DD-PBE0 on HSE06 geometries predicts that Sc on Hf's site next to Si on Hf's site in monoclinic HfO2 in P21/c (charge -2, spin 1/2, about C1 symmetry) has a total net spin on hafnium atoms of 0.04 electrons, a total net spin on oxygen atoms of 0.35 electrons, a total net spin on scandium atoms of 0.00 electrons and a total net spin on silicon atoms of 0.61 electrons.